Simulation summary

Mg5Ga2 (Ibam), r2SCAN-relaxed structure, c < a < b by HSE06 + Boltzmann transport with a constant relaxation time (remark: the same calculation in r2SCAN missed its lab check on Hall coefficients for a constant mean free path; the mean Hall coefficient's sign depends on the scattering that is assumed) => ordinary R_H (B ∥ a, B → 0, 295 K) -1.33 ×10⁻¹⁰ m³/C, low-field Hall coefficient R_0 for H ∥ b at T = 295 K -2.42 ×10⁻¹⁰ m³/C, weak-field ordinary Hall constant at 295 K for a c-axis field (positive if hole-like) 0.310 ×10⁻¹⁰ m³/C, direction-averaged initial slope dρ_H/dB of the ordinary Hall resistivity at 295 K (negative if electron-like) -1.15 ×10⁻¹⁰ m³/C
clean Ru(0001) surface, reaction [C2H3O2]* + Ru(EtCp)(NC4H4) → EtCp* + [C2H3O2]Ru(NC4H4)* (Ru(EtCp)(NC4H4) = (ethylcyclopentadienyl)(pyrrolyl)ruthenium) at a full inhibitor layer of acetic acid (bound by AcOH → C2H3O2* + ½ H2; 7.6 per nm²), less one molecule per cell,, A = 1.57 nm², P = 10 Pa by transition-state theory on optB88-vdW//r2SCAN+rVV10 (remark: not checked against measurements; from a constrained structure, not a true saddle; with estimated vibrations) => log10 of the forward rate constant from the adsorbed state (s⁻¹) at 250 °C -34.7
single adsorbed Cu atom on Cu(100) surface-alloyed with In to 25% of the top layer by r2SCAN+rVV10 (remark: not checked against measurements; the adatom is metastable, as it's lower once it enters or rearranges the surface; the added element's arrangement is assumed) => lowest hopping diffusion barrier 0.529 eV, E_exch, barrier for swapping with a top-layer atom 0.265 eV
splitting of CH2C(O)O* into co-products CH2* and CO2* on the (111) face of molybdenum by optB88-vdW//rev-vdW-DF2 (remark: not checked against measurements) => ΔE_rxn (species adsorbed separately) 0.30 eV
Bi-doped rutile TiO2 with 2 Bi replacing Ti and 1 O vacancy per 12 formula units, lowest arrangement found, stress-free, space group Pm, the ideal rutile cell's axes a ≤ b, single domain at 0 K and fixed strain by r2SCAN+rVV10 with PBEsol's Born charges and ε∞ (remark: this method missed its lab check; the rutile cell is partly reconstructed; the rutile cell can't hold a distortion that may lower it; functionals disagree on whether it's polar; the cell is polar, so this may be a frozen ferroelectric's response; its symmetry isn't settled; undoped rutile TiO2 comes out much too soft) => effective k value along b over ±1 MV/cm 53.8, field-induced polarization at 1 MV/cm along the b axis, for the stiffer field polarity 4.59 μC cm⁻², energy storage density at 1 MV/cm along b, in the stiffer direction 2.21 J/cm³, electric-field-induced polarisation under 1 MV/cm in the more polarisable sense of the b axis 4.76 μC cm⁻², energy storage density at 1 MV/cm along b, in the softer direction 2.29 J/cm³
gaseous cyclo[C(CH2CH3)CH2CH2CH2CH], 10 Pa diluted in 100 Pa N2 by unimolecular rate theory on r2SCAN-D4//PBE0-D3(BJ) (remark: the same calculation in ωB97M-V missed its lab check on main-group rates; faster routes may be missing) => log10 of the upper-bound overall first-order rate of one-step unimolecular decomposition in s⁻¹ at 100 °C -18.4, log10 of the upper-bound overall first-order rate of one-step unimolecular decomposition in s⁻¹ at 200 °C -11.1, log10 of the upper-bound overall first-order rate of one-step unimolecular decomposition in s⁻¹ at 300 °C -5.9, log10 of the upper-bound overall first-order rate of one-step unimolecular decomposition in s⁻¹ at 400 °C -2.2, lower-limit temperature for total one-step unimolecular decomposition at 0.01 s⁻¹ 405 °C
ZrSi2-type HfSi2, r2SCAN-relaxed structure, c < a < b by HSE06 + Boltzmann transport with a constant mean free path (remark: the same calculation in r2SCAN missed its lab check; so anisotropic that a polycrystal's value can lie far from the mean) => apparent carrier density 1/(e·abs(⟨R_H⟩)) at 295 K 0.384 ×10²² cm⁻³, Hall mobility μ_H at 295 K per nanometer of mean free path 7.30 cm²/(V s)
Ga_i in amorphous In2O3, net charge +3, mean of per-cell minimum-energy sites by r2SCAN meta-GGA (remark: this method missed its lab check; a learned potential made the glass) => shortest interatomic distance from Ga 1.86 Å